First-principles data

Crystal  Space group  Case  Method  Remark  Result  experiment
Zn$_{4}$HgS$_{5}$  R3m  -  SevenNet-0 (machine-learned potential)  without LO-TO splitting  highest phonon wavenumber at q = 0 (without LO–TO splitting) 304 1/cm  -
In$_{13}$Ni$_{9}$Ba$_{4}$  P$\bar{6}$m2  -  PBE  -  calculated band gap on the k-point mesh, which may exceed the true gap (0 if below 0.1 eV) 0.00 eV  -
NiCo$_{2}$Fe  C2/m  -  PBE  -  calculated energy gap 0.00 eV  -
InAl4P5  R3m  -0.5% uniaxial strain along [0001]  PBEsol  -  harmonic mean of the directional hole effective masses 0.361 m₀; strain-induced change in total energy 0.235 meV per atom; uniaxial stress (tension positive) -0.688 GPa  -
wurtzite CdS  P6$_{3}$mc  biaxially strained by +3% in the (0001) plane  PBE  -  lattice parameter a 4.326 angstrom; c lattice constant 6.651 angstrom; crystallographic density D$_{x}$ 4.452 g/cm3; average distance from each atom to its closest neighbor 2.585 angstrom; shortest Cd–neighbor distance in the first coordination shell 2.585 angstrom; d$_{max}$ from Cd to its first coordination shell 2.605 angstrom  unstrained CdS (hexagonal, P63mc): density 4.82 g/cm³ (298 K); unstrained CdS (wurtzite, P63mc): a = 4.16, c = 6.756 Å
LuAlO$_{3}$  P3m1  -  PBEsol  -  formation enthalpy -3.23 eV atom⁻¹  -
Ga5AlAs6  P3m1  -  PBEsol  -  volume per atom 22.7 Å^3/atom  -
Pd2Ni2GeSi3  Pm  +1.5% shear strain between [010] and [100]  SevenNet-0 (machine-learned potential)  doubtful: it relaxed to a cell whose proportions differ from the given one's by over 8%  strain-induced change in total energy 0.590 meV per atom; shear stress 0.888 GPa  -
Fe$_{3}$CuO$_{2}$F$_{6}$  P2$_{1}$/c  -  PBE+U  -  lattice parameter a 5.589 angstrom; b-axis lattice constant 4.787 angstrom; c lattice constant 10.75 angstrom; angle between the a and c axes of the conventional cell 97.20 degrees  -
ZrGeSiO$_{6}$  P2  -  PBEsol  -  formation enthalpy -2.58 eV atom⁻¹  -
CuCoCr$_{6}$  P$\bar{6}$m2  -  PBE  -  net magnetic moment μ 0.11 Bohr magnetons per atom  -
Sn$_{3}$CuHf$_{5}$  P6$_{3}$/mcm  biaxially strained by -1% in the (0001) plane  r2SCAN  -  volume per atom 20.1 Å^3/atom  -